Simulation summary

Calculations on an O atom (bonded to 1 In, 1 Ga and 1 Zn; 3.11 Å from the defect) at an O vacancy (charge +2; the missing O was bonded to 2 In and 1 Ga; nearest metals Ga at 2.1 Å, In at 2.4 Å, In at 2.8 Å, Ga at 3.5 Å and In at 3.8 Å) in amorphous InGaZnO4 (cooled at 270 K/ps) with LAK on r2SCAN geometries (remark: such values missed their lab check; a learned potential made the glass; includes a lasting rearrangement of the glass) yield an oxygen-17 quadrupolar coupling C_Q of 3.99 MHz.